Q: What does GGA-PBEsol give for rock-salt SnSe in Fm-3m (remark: doubtful: the gap is so narrow that the bands may be crossed or inverted)?
A: The theoretical smallest valence-to-conduction band gap at the same k-point is 0.016 eV.
Experiment gives SnSe (orthorhombic, Pnma) a smallest direct gap of 1.2 eV (300 K).

Task: estimate the MACE-MPA-0 (machine-learned potential) result for SbGaAlP3 in Imm2.
Answer: frequency of the lowest Γ-point optical mode (negative values denote imaginary frequencies) 45.67 cm^-1